DFT results

At the rev-vdW-DF2 level, an ordered monolayer of the sulfonic acid C4H10O3S (R-SO3H → RSO3* + ½ H2, R = butyl) on unmodified copper (100) (4.51 molecules per square nanometre, with 2 in the computational cell) (remark: this kind of calculation missed its lab check; such tilts were far too large) shows a mean tilt of the tails from the surface normal of 38 degrees.